Calculated properties

With PBEsol, we obtain for 3-atom Nb cluster on clean W2N(001) in the tetragonal β-Mo2N structure type (lowest-energy flat-lying configuration) (remark: the surface is metastable, as it has a lower form) a shortest Nb-Nb internuclear distance in the cluster of 2.67 Å, a shortest distance to a surface N atom of 2.01 Å, a cluster charge by Bader (QTAIM) partitioning of 1.05 e, a Σm_Hirshfeld over the cluster atoms (spin only) of 0.0 Bohr magnetons and an energy to detach the cluster from the support with its shape held frozen (positive if bound) of 14.49 eV.
With LAK on r2SCAN geometries, we obtain for an In atom (bonded to 6 O at 2.09 to 2.42 Å) in amorphous In-Ga-O with In:Ga = 2:1 (pristine structure from quench run 8) (remark: such values missed their lab check, which had only other elements; a learned potential made the glass) a C_Q (e²qQ/h) of ¹¹⁵In of -231 MHz.
With DD-r2SCAN, we obtain for the La-F pair (La_{Ca}–F_{i}) in cubic CaF2 (most stable geometry for each charge state) (remark: not checked against measurements) a relaxation volume in charge state 0 of 14.0 Å3, a lower bound over defect orientations of the formation energy change per unit tensile biaxial strain in the (001) plane, defect charge 0 of -130 meV/%, a largest (most positive or least negative) strain derivative of the formation energy among defect orientations, (001) biaxial tension, q = 0 of -113 meV/%, a minimum ∂E_form/∂ε over orientations, uniaxial tension along [110] with lateral relaxation, charge state 0 of -36 meV/% and a maximum ∂E_form/∂ε over orientations, uniaxial tension along [110] with lateral relaxation, charge state 0 of -31 meV/%.
With PBEsol, we obtain for the band of the umbrella of CH3 bonded to N (mixed with the antisymmetric deformation of CH3 bonded to N; 6 modes per cell) at the reacting site after the step Si-H* + Hf(NMe2)4 → Si-Hf(NMe2)3* + HNMe2 on 4H-SiC(0001) surface with each topmost Si atom terminated by one H (lateral cell size 1.0 nm²) (remark: not checked against measurements; the product may have lower forms; rough, from few k-points) an integrated IR absorption intensity per cell, summed over both in-plane polarisations of 23 km/mol.
Calculations on O-doped AlP (F-43m, 6.25% of P sites substituted, 1.5×10²¹ cm⁻³) (neutral dopants in a periodic supercell, lattice constants fixed at the undoped r2SCAN values, 3m site symmetry, without SOC) with TASK on r2SCAN geometries (remark: not checked against measurements; other states lie between the host-like edges) yield a computed change in the gap between the host-like VBM and CBM on doping of 0.103 eV.
Calculations on a surface O atom (bonded to H and 2 Al, and to Ta of the adsorbate; donating 2 H bonds to O; 0.2 Å above the adsorbate-free surface's top heavy atom) beside intact adsorbed Ta(NtBu)(NMe2)3 on hydroxylated α-Al2O3(0001), with 15.3 bridging OH per nm² (coverage 0.73 per nm²) with r2SCAN+rVV10 yield an internuclear distance of the oxygen-hydrogen bond of 0.98 Å, a minimum O–Al bond length of 1.88 Å, an O-Al bond length (max) of 2.11 Å, a r(O_surf–Ta_ads) of 2.60 Å and a closest H···O contact among donated hydrogen bonds of 2.03 Å.
With r2SCAN+rVV10, we obtain for one V atom on free-standing monolayer h-BN with a 21.8° tilt boundary of pentagons and heptagons, with N-N bonds (where it lands from above) a Bader charge on the V atom of 0.24 e, a Hirshfeld-partitioned spin magnetization on V of 4.40 Bohr magnetons, a total magnetization of 5 Bohr magnetons, a shortest V-N distance of 2.24 Å and a shortest V-B distance of 2.61 Å.
Calculations on a surface Ti atom (bonded to 5 N, and to C of the adsorbate; 0.1 Å below the adsorbate-free surface's top heavy atom; one of 2 alike) beside intact adsorbed CF on bare TiN(100) (coverage 0.86 per nm²) with r2SCAN ΔSCF on r2SCAN+rVV10 geometries (remark: its lab check passed, but had no case like this; at best metastable, as a reacted form is lower) yield a Ti 2p3/2 binding energy shift relative to the substrate peak of 0.12 eV, a Ti 2p3/2 initial-state shift vs. the substrate line of 0.09 eV and a Ti 2p3/2 core-level shift from the substrate line (final-state part only) of 0.03 eV.
With r2SCAN, we obtain for a substitutional Zr impurity in C in #227 (most stable geometry for each charge state) an ε(0/-1) − Ev of 4.21 eV, a pressure coefficient of the (0/-1) transition level relative to the valence band maximum of 3 meV/GPa and a pressure coefficient of the (0/-1) transition level relative to the conduction band, as depth below the CBM of 2 meV/GPa.
With B3LYP-D4/C-PCM, we obtain for the initial intermediate of aqueous acid hydrolysis with H3O⁺ of the Si-O bond in SiF3-OSi(OH)3, a cluster model for SiO2 (1 further explicit water, etchant at 1 mol/L, associative path; at this point: adduct) a silicon–oxygen separation along the bond to the leaving group of 1.609 Å.
Calculations on the N-Y pair (N_{O}–Y_{Zr}) in ordered Hf0.5Zr0.5O2 in #7 (0 charge state, polar o-phase, Hf and Zr ordered on alternate (001) planes, O site with O–Hf = 2.04–2.13 Å (×2) and O–Zr = 2.17 Å (×1)) with r2SCAN (remark: such values missed their lab check) yield an O 1s EB(defective) − EB(pristine) in the initial-state picture for an atom 3.1 Å from the defect centre of -0.30 eV, an O 1s EB(defective) − EB(pristine) in the initial-state picture for an atom 3.3 Å from the defect centre of -0.10 eV, an O 1s EB(defective) − EB(pristine) in the initial-state picture for an atom 3.5 Å from the defect centre of -0.17 eV, an O 1s EB(defective) − EB(pristine) in the initial-state picture for an atom 3.8 Å from the defect centre of -0.14 eV and an O 1s EB(defective) − EB(pristine) in the initial-state picture for an atom 4.2 Å from the defect centre of 0.04 eV.
Calculations on aqueous Si-Ge scission with NH2O⁻ as the etching species (SiH(OH)2-GeH3 cluster for SiGe) (associative attack at 1 molar etchant, with 3 more water molecules included explicitly) with ωB97M-V/SMD//B3LYP-D4 (remark: this method missed its lab check) yield an electronic energy of the post-reaction complex with respect to the separated reactants of -167.7 kJ/mol.